We ran r2SCAN+rVV10//rev-vdW-DF2 on the reaction CH2CHCH* + O* → CHCHCH* + OH* on the Rh(100) surface (remark: the same calculation in rev-vdW-DF2 missed its lab check; a lower path, on which other bonds change too, may exist) and found that its barrier height from the separately adsorbed reactants is 1.36 eV.